GGA-PBEsol run on cubic ZrGe (Fm-3m) finished: C44 = 24.14 GPa, Poisson's ratio from the Hill-averaged bulk and shear moduli = 0.316, aggregate compressional wave velocity VP = 5.229 km s⁻¹, transverse sound velocity vt of the polycrystalline aggregate = 2.712 km s⁻¹, elastic Debye temperature θD = 333.8 K
GGA-PBEsol run on Pb4SnSe2Te3 (R3m) finished: formation energy per atom = -0.42 eV atom⁻¹
HSE06 hybrid DFT run on rhombohedral Ni2SnPbO6 (R3) finished: highest Gamma-point phonon wavenumber of the calculated cell = 629.8 1/cm, maximum atom-resolved spin moment = 1.754 μB
r2SCAN meta-GGA run on Ti2Ag4Ni2B (I4/mmm), on the lattice of Ti2Rh4Ni2B finished: calculated energy gap = 0.00 eV
EAM (force field) run on rhombohedral Mg3Zr2 (R-3m), +2% (0001) biaxial strain finished: atomic volume = 23.2 Å³/atom
MS0 run on tetragonal ordered W0.375Mo0.625 (P-4m2), lattice parameters set to Ta3Mo5 values (remark: doubtful: the average over energy may be far from the value at the Fermi level itself, and can even change the other way) finished: near-Fermi-level density of states (DOS, window half-width ≈ 0.2 eV) = 0.520 states/eV per atom
r2SCAN meta-GGA run on monoclinic Zn2Sn2AsBi3 (C2) finished: atomic volume = 32.1 Å³/atom
RPA@r2SCAN run on rhombohedral ordered Cs0.5K0.5H (R3m) finished: formation energy per atom = -0.26 eV atom⁻¹
HSE06 hybrid DFT run on trigonal MgZn2S3 (P3m1), P = 0.5 GPa finished: calculated energy gap = 3.60 eV
r2SCAN meta-GGA run on AgRhPbS4 (Imma) finished: calculated min. direct gap = 0.347 eV
GGA-PBEsol run on tetragonal Mg2PtZn (P4/mmm) finished: near-Fermi-level density of states (DOS, window half-width ≈ 0.2 eV) = 0.300 states/eV per atom, G_Hill = 33.02 GPa, Hill-averaged Young's modulus = 88.67 GPa, intraband plasma frequency ωp (isotropic average) = 7.586 eV, Drude ħω_p (ab-plane component) = 7.695 eV, intraband plasma frequency ωp (E ∥ c) = 7.363 eV
PET-OMAD-S (machine-learned potential) run on YInGe2O7 (C2), +1% biaxial strain in the (001) plane finished: atomic volume = 13.5 Å³/atom
GGA-PBEsol run on tetragonal Sr4SbBiO (I4mm) finished: mh* (harmonic average over directions) = 0.233 mₑ, G_Hill = 26.61 GPa, Hill-averaged Young's modulus = 65.33 GPa, C11 = 85.76 GPa, C12 = 22.92 GPa
PET-OMAD-S (machine-learned potential) run on Zr2NbVW2 (C2/m) finished: highest Gamma-point phonon wavenumber of the calculated cell = 304.9 1/cm, alloy formation enthalpy from the Imma parent compounds ZrNbW and ZrVW = 8.586 meV per atom
AM05 run on hexagonal CsNaSe (P-6m2), lattice parameters set to CsNaS values finished: calculated energy gap = 1.96 eV
MACE-MPA-0 (machine-learned potential) run on rhombohedral CrMo3Ru2 (R-3m), +1.2% (11-20) biaxial strain finished: lowest zone-center optical phonon frequency (negative if imaginary) = 72.06 1/cm
PET-OMAD-S+D3(BJ) (machine-learned potential) run on orthorhombic Na2HgBrCl3 (Amm2) finished: bulk elastic modulus = 21 GPa
MS-B86bl run on orthorhombic TiSi3O8 (Pmmm) finished: atomic volume = 8.7 Å³/atom
r2SCAN meta-GGA run on tetragonal ScSi2 (I4_1/amd) finished: bulk resistivity × MFP, c direction = 9.145 10⁻¹⁶ Ω m²
SOGGA run on orthorhombic FeAs2O (Pmc2_1), ε_[100] = -3.6%, uniaxial finished: net magnetic moment μ = 0.00 μB/atom
PBE0-1/3+SOC run on rhombohedral FrBiBr6 (R-3) finished: calculated min. direct gap = 2.541 eV
HSE06+BSE run on ceria (CeO2) (Fm-3m), +0.8% uniaxial strain along [110] (remark: doubtful) finished: Eb^exc of the direct-exciton ground state = 0.418 eV, spectral position of the lowest-energy bright exciton = 3.224 eV, BSE refractive index at 589 nm = 2.732 [lab value: unstrained CeO2 (Fm-3m): refractive index = 2.404 (at 800 nm)]
GGA-PBEsol run on rhombohedral AgInSn (R-3m), lattice parameters set to AgAuSn values finished: near-Fermi-level density of states (DOS, window half-width ≈ 0.2 eV) = 0.415 states/eV per atom, intraband plasma frequency ωp (isotropic average) = 7.262 eV, Drude ħω_p (ab-plane component) = 6.963 eV, intraband plasma frequency ωp (E ∥ c) = 7.826 eV, ρ0λ averaged over transport directions = 10.32 10⁻¹⁶ Ω m², in-plane ρ0 × λ (⊥ c) = 10.59 10⁻¹⁶ Ω m²
r2SCAN meta-GGA run on Sn2Si3C4Ge (P3m1), +1% uniaxial strain along [11-20] finished: a = 3.421 Å, c = 14.31 Å, mass per unit volume = 5.034 g/cm³, average nearest-neighbour interatomic distance = 2.025 Å, shortest bond length from Ge to its first coordination sphere = 2.263 Å, distance from germanium to the furthest atom in its first coordination sphere = 2.366 Å